ordered In$_{0.25}$Al$_{0.75}$As$_{0.25}$Sb$_{0.75}$ (Amm2, #38), neutral Al vacancy (V$_\text{Al}$) (next to 1 As and 3 Sb), 32-atom cell, from the pure elements by r2SCAN+rVV10 => defect formation energy 3.21 eV
TaW3S4Se4 (Pmm2), Cl substituting for Se (next to 3 W), 1 in 8 by MS1 => electronic density of states near the Fermi level (within about 0.4 eV) 0.285 states/eV per atom
La3AuS6 (P-1), (110) surface, 10.7 Å film by DFT-HSE06 => theoretical band gap E$_g$ 1.58 eV
CuC$_4$N$_2$H$_4$Cl$_2$ (C2/m, #12), 2D slab, 2 layers by r2SCAN+D3(BJ) => CBM depth below vacuum 4.69 eV
Pt$_3$Ge$_2$ (Cmcm, #63), Sn incorporated on the Ge sublattice (Sn$_\text{Ge}$) (7-fold site), 1 in 12 by BEEF-vdW => electronic density of states near the Fermi level (within about 0.4 eV) 0.390 states/eV per atom
In$_2$Sc$_3$Y$_3$N$_8$ (Pm, #6), Pb incorporated on the In sublattice (Pb$_\text{In}$) (site 1 of 2), 1 in 4 by DFT-r2SCAN => substitution energy 2.35 eV
Ni$_6$Pt$_7$Co (C2/m, #12), Pd incorporated on the Pt sublattice (Pd$_\text{Pt}$) (site 1 of 4), 1 in 21 by DFT-PBEsol => substitution energy 0.21 eV
Zn$_4$CsAs$_3$ (P4/mmm, #123) by DFT-HSE06 => theoretical widest DOS gap near the Fermi level E$_F$ 0.609 eV, theoretical ε(lowest unoccupied) − ε(highest occupied) 0.609 eV